{"formula": "elemental silicon (Si)", "case": "interstitial O neighboring a vacancy, charge -1, spin 1/2, about C2v symmetry, nucleus: Si with 4 Si at 2.36 to 2.38 Å, 2.38 Å from the atom with the most spin, mean of 2 alike", "xc": "DD-PBE0 on HSE06 geometries", "remark": "rough, as it's sensitive to the k-mesh; the isotropic part lacks core polarization", "²⁹Si isotropic hyperfine coupling constant [MHz]": -22.8, "²⁹Si dipolar hyperfine coupling T (A∥ = a_iso + 2T) [MHz]": -4.24}